Electrons as charge carriers in N3Sr2Ta (Cmc2_1) was studied in HSE06 with spin–orbit coupling, where its maximum S²σ/τ at room temperature for abs(S) ≥ 100 μV/K equals 3.0 ×10¹⁰ W/(m K² s) and its maximum S²σ/τ at 600 K for abs(S) ≥ 100 μV/K equals 8.2 ×10¹⁰ W/(m K² s).